* trigonal Li$_2$CaMgP$_2$O$_8$ (P$\bar{3}$, No. 147): DFT-PBE formation energy -2.6 eV/atom